Computed values

A (10-10)-oriented surface of wurtzite beryllium telluride (space group P6<sub>3</sub>mc) was studied in G₀W₀@r2SCAN, with the vacuum from r2SCAN, where its ionisation energy by G0W0 equals 6.28 eV and its electron affinity by G0W0 equals 2.84 eV. A (001)-oriented surface of SrPr<sub>2</sub>Al<sub>2</sub>O<sub>7</sub> (space group I4/mmm) (against: Si) was studied in band alignment in G0W0 (on r2SCAN's bands) (remark: 4f levels left out), where its ionisation energy by G0W0 equals 5.80 eV, its electron affinity by G0W0 equals 0.35 eV, its barrier for electrons from silicon by G0W0 at the most stable face equals 4.27 eV, its barrier for holes from silicon by G0W0 at the most stable face equals -0.13 eV and its limiting barrier from silicon by G0W0 equals -0.13 eV. Within band alignment in G0W0 (on r2SCAN's bands), a (0001)-oriented surface of Ga<sub>2</sub>AlGe<sub>3</sub>As<sub>3</sub>O<sub>18</sub> (space group P312) is found to have an ionisation energy by G0W0 of 11.08 eV and an electron affinity by G0W0 at the most stable face of 6.20 eV. Within band alignment in G0W0 (on r2SCAN's bands), a (100)-oriented surface of MgZnO<sub>2</sub> (space group Pna2<sub>1</sub>) (remark: about 0.3 eV more on a face of like energy) is found to have an ionisation energy by G0W0 of 7.71 eV and an electron affinity by G0W0 at the most stable face of 2.94 eV. The (1-12) surface of Ti6Sn4W3MoO32 (space group P1) was studied in band alignment in G0W0 (on r2SCAN's bands) (remark: from the mean of two faces 0.3 eV apart; a learned potential puts a cut that couldn't be used 0.34 J/m² lower), where its ionisation energy by G0W0 equals 8.99 eV and its electron affinity by G0W0 at the most stable face equals 5.20 eV. Within band alignment in G0W0 (on r2SCAN's bands), the (0001) surface of PbCdTeO6 (space group P312) (atoms: as cut) is found to have an ionisation energy by G0W0 of 6.29 eV and an electron affinity by G0W0 of 3.85 eV. A (001)-oriented surface of InO(NO<sub>3</sub>) (space group P2<sub>1</sub>/c) was studied in band alignment in G0W0 (on r2SCAN's bands), where its ionisation energy by G0W0 equals 10.32 eV and its electron affinity by G0W0 at the most stable face equals 5.70 eV. A (110)-oriented surface of GaAl<sub>3</sub>Ge<sub>4</sub>As<sub>4</sub>O<sub>24</sub> (space group Cmm2) was studied in band alignment in G0W0 (on r2SCAN's bands), where its ionisation energy by G0W0 equals 10.15 eV and its electron affinity by G0W0 equals 5.53 eV. A (010)-oriented surface of PtBr<sub>2</sub>F<sub>2</sub> (space group Pmna) was studied in band alignment in G0W0 (on r2SCAN's bands), where its ionisation energy by G0W0 equals 8.57 eV and its electron affinity by G0W0 at the most stable face equals 6.70 eV. Within band alignment in G0W0 (on r2SCAN's bands), the (010) surface of BaGeN2 (space group Cmce) is found to have an ionisation energy by G0W0 of 2.97 eV and an electron affinity by G0W0 at the most stable face of -0.73 eV. Within band alignment in G0W0 (on r2SCAN's bands), a (001)-oriented surface of AlTi<sub>4</sub>Ge<sub>2</sub>AsO<sub>16</sub> (space group Pmma) (against: water) is found to have an ionisation energy by G0W0 of 8.88 eV, an electron affinity by G0W0 of 5.71 eV, a margin for making hydrogen at pH 7 by G0W0 of -1.68 eV, a margin for making oxygen at pH 7 by G0W0 of 3.63 eV and a limiting margin for splitting neutral water by G0W0 of -1.68 eV. Within G₀W₀@r2SCAN, with the vacuum from r2SCAN, the (0001) surface of CsDyO2 (space group P63/mmc) (remark: 4f levels left out) is found to have an ionisation energy by G0W0 of 3.13 eV and an electron affinity by G0W0 of -1.77 eV. Within band alignment in G0W0 (on r2SCAN's bands), a (0001)-oriented surface of Lu<sub>2</sub>HgSe<sub>2</sub>S<sub>2</sub> (space group R-3m) (remark: the crystal distorts in a learned potential) is found to have an ionisation energy by G0W0 of 7.84 eV and an electron affinity by G0W0 of 5.26 eV. Within band alignment in G0W0 (on r2SCAN's bands), a (0001)-oriented surface of Ga<sub>3</sub>SbO<sub>6</sub>F<sub>2</sub> (space group P-31c) is found to have an ionisation energy by G0W0 of 12.30 eV and an electron affinity by G0W0 at the most stable face of 6.79 eV. Within band alignment in G0W0 (on r2SCAN's bands), a (100)-oriented surface of Cs<sub>4</sub>MgS<sub>3</sub> (space group P-1) (remark: about 1.6 eV less on a face of like energy) is found to have an ionisation energy by G0W0 of 4.78 eV and an electron affinity by G0W0 of 0.47 eV. A (011)-oriented surface of Pb<sub>2</sub>OIF (space group Cmme) (atoms: as cut, against: water) was studied in band alignment in G0W0 (on r2SCAN's bands), where its ionisation energy by G0W0 equals 6.48 eV, its electron affinity by G0W0 equals 2.98 eV, its margin for making hydrogen at pH 7 by G0W0 equals 1.05 eV, its margin for making oxygen at pH 7 by G0W0 equals 1.23 eV and its limiting margin for splitting neutral water by G0W0 equals 1.05 eV.